Computed values

crystal, functional, remark, formation energy [eV atom⁻¹], experiment
rock-salt mercury sulfide, RPA@r2SCAN, doubtful: it includes the strain energy of another functional's geometry, -0.11, "HgS (P3121): formation enthalpy = -58.2 kJ/mol (298 K, red form)"